Task: estimate the RPBE//rev-vdW-DF2 result for Ru(CH3)Cp(CO)2 adsorbed on Ru(0001) precovered with 7.5 CO per nm² (A = 1.59 nm²) (remark: the same calculation in rev-vdW-DF2 missed its lab check on clean surfaces; it may split as it lands).
Answer: adsorption energy penalty vs. the clean surface (positive = weaker binding) 1.82 eV